DFT results

An O atom (bonded to 1 In and 2 Ga; 2.78 Å from the defect) at an O vacancy (charge +2; the missing O was bonded to 1 In, 1 Ga and 1 Zn; nearest metals Ga at 1.7 Å, Zn at 2.4 Å, In at 2.9 Å, Zn at 3.1 Å and In at 3.6 Å) in InGaZnO4 quenched into the amorphous state at 270 K ps⁻¹ was studied in r2SCAN meta-GGA (remark: not checked against measurements; a learned potential made the glass; the structure isn't a minimum in HSE06; without the cell's charged background, about 0.2 eV higher per unit of positive charge; with the core hole its sign may differ), where its O 1s binding energy shift without final-state effects, relative to the O average in the defect-free film equals 0.90 eV and its ΔEB(O 1s, initial state) with respect to the same site in the defect-free cell equals -0.02 eV.